Computed values

According to r²SCAN, Zr8FeRh3 (C222) has a shear modulus G of 14.0 GPa, a modulus of elasticity in tension of 40.5 GPa, a transverse contraction ratio of 0.44, a calculated density of 7.69 g/cc, a bulk modulus B of 120 GPa and an elastic anisotropy index Aᵁ of 1.0.

According to r2SCAN shifted to the HSE06 gap, CaGeSe2 (P4/mmm) has a static refractive index n(0) of 4.05, an ε_inf of 16.4, a n at 589 nm of 5.19, a long-wavelength refractive-index anisotropy of 0.192, a birefringence (λ = 589 nm) of 0.787 and an E_onset (direct absorption, α = 1/μm) of 0.95 eV.

At the r²SCAN level, NiGeP (P2_1/c) shows a first-neighbor distance r(Ni–P) of 2.24 angstrom and a first-neighbor distance r(Ge–P) of 2.37 angstrom.

At the r2SCAN+rVV10 level, RbAg2VCl8 (P-1) shows an energy separation to the next valence band of the same spin of 0.01 eV.